| Crystal | Space group | Case | experiment | Method | Remark | Result |
|---|---|---|---|---|---|---|
| (010)-oriented ScZrGa4 surface | No. 44 | slab thickness = 13.1 Å | - | rev-vdW-DF2 | - | workfunction 4.54 eV |
| MgVGe | No. 129 | - | - | DFT (PBEsol) | - | elastic stiffness c33 202.3 GPa; elastic stiffness c44 55.04 GPa; ν_VRH 0.273; polycrystalline longitudinal sound velocity 5.761 km/s; polycrystalline transverse sound velocity 3.221 km/s; θD from elastic constants 420.4 K |
| Sr2In3 | No. 43 | - | - | r2SCAN meta-GGA | - | average volume per atom 32.0 A^3/atom |
| WMo3S2Se6 | No. 6 | neutral sulfur vacancy (VS) (next to 1 Mo and 2 W), 24-site supercell, all Δμ = 0 relative to the elemental phases | - | rVV10 | - | E_form 3.53 eV |
| LaFeO3 | R-3c | (11-20) surface, 8.2 Å film | - | HSE06 hybrid DFT | - | magnetic moment 0.87 μ_B/atom |
| Y3ScBiTe3 | No. 38 | - | - | LAK | doubtful: it includes the strain energy of another functional's geometry | E_form -1.13 eV per atom |
| (001)-oriented ScIrAl2 surface | No. 63 | slab thickness = 7.0 Å | - | DFT (PBEsol) | - | electronic DOS in a window of about ±0.2 eV centered on the Fermi energy 0.469 states/eV per atom |
| Co2Ni8Zn | No. 12 | - | - | PET-OMat-S (machine-learned potential) | - | incompressibility 186 GPa |
| Pt4Cu | I4/m | - | - | DFT (PBEsol) | - | calculated E_gap 0.00 eV |
| D019 WIr3 | P63/mmc | Co substituting for Ir, 1 in 18 | - | r2SCAN meta-GGA | - | electronic DOS in a window of about ±0.4 eV centered on the Fermi energy 0.572 states/eV per atom |
| (100)-oriented AuSn4Sb2 surface | No. 12 | slab thickness = 17.8 Å | - | r2SCAN meta-GGA | - | γ_surf 0.46 J/m^2 |
| La5Ag4Al | P4/mmm | (101) surface, 11.0 Å film | - | DFT (PBEsol) | - | workfunction 3.16 eV |
| Ti3Ir2Ga3 | No. 189 | - | - | DFT (PBEsol) | - | electronic DOS in a window of about ±0.4 eV centered on the Fermi energy 0.518 states/eV per atom |
| LiCd2InTe4 | No. 121 | substitutional tin impurity at the indium site (SnIn), sublattice concentration 1/4 | - | DFT (PBEsol) | doubtful | ΔE_sub 0.85 eV |
| (10-10)-oriented Zr3Rh2AuAl3 surface | No. 189 | slab thickness = 18.8 Å | - | r2SCAN meta-GGA | - | workfunction 3.90 eV |
| CaRh2GaSi | P4/nmm | - | - | HSE06 hybrid DFT | doubtful: it includes the strain energy of another functional's geometry | E_form -1.02 eV per atom |
| In2Ge | No. 225 | - | - | r2SCAN meta-GGA | - | length of lattice vector a 6.828 Å; calculated density 6.306 g/cm³; mean nearest-neighbour (NN) spacing 2.957 Å; shortest interatomic contact 2.957 Å |
| (100)-oriented β-platinic oxide surface | No. 58 | slab thickness = 11.2 Å | - | DFT-LDA | - | workfunction 7.00 eV |
| (001)-oriented Ag2PO4 surface | No. 70 | slab thickness = 8.9 Å | - | HSEsol | - | electronic DOS in a window of about ±0.2 eV centered on the Fermi energy 0.242 states/eV per atom |
| zinc monosulfide (ZnS) | No. 8 | - | ZnS (phase not stated): electron mass 0.28 m_e (300 K) | r2SCAN meta-GGA | - | effective mass of electrons 0.20 m0 |
| (001)-oriented Ti2Nb2C3 surface | No. 12 | slab thickness = 10.5 Å | - | PET-OMat-S (machine-learned potential) | - | γ_surf 2.03 J/m^2 |
| SrMg2Cu2Sn2 | No. 166 | substitutional indium impurity at the magnesium site (InMg), sublattice concentration 1/8 | - | r2SCAN+D3(BJ) | - | ΔE_sub 0.64 eV |
| La2PbO5 | No. 55 | - | - | DFT (PBEsol) | - | Hill shear modulus 60.65 GPa; polycrystalline Young's modulus (Hill) 159.6 GPa; frequency of the highest optical mode at Γ in the computed cell 529.8 cm^-1; ν_VRH 0.316; polycrystalline longitudinal sound velocity 5.167 km/s; polycrystalline transverse sound velocity 2.682 km/s |
| BaGe3 | No. 139 | substitutional lanthanum impurity at the barium site (LaBa) (12-fold site), sublattice concentration 1/8 | - | MACE-MPA-0 (machine-learned potential) | - | ΔE_sub -0.52 eV |